Computed values

Ni substituting for Ru at the Σ5 (310)[001] symmetric tilt grain boundary in RuAl with the CsCl structure, one solute atom per 0.84 nm² | RPBE (remark: not checked against measurements) | energy change on moving the solute from a substitutional site in bulk RuAl to the most stable segregation site 0.15 eV